At the ωB97M-V//ωB97X-D3(BJ) level, gaseous Ti(NHtBu)(OMe)3 (name: (tert-butylamido)trimethoxotitanium) shows a Ti 3d weight in the excess-electron MO of the relaxed anion of 84 %, an O 2p weight in the excess-electron MO of the relaxed anion of 4 %, an excess-electron MO fraction outside the free atoms' occupied AO shells (optimized anion) of 7 % and an RMS radius of the excess-electron orbital in the relaxed anion of 1.2 angstrom.